Simulation summary

Crystal & Space group & Method & Average distance from Bi to its 2 nearest neighbors [Å] \\
\hline
orthorhombic BiFr$_{4}$AsP$_{4}$ & Fmm2, #42 & HSE06 & 2.580 \\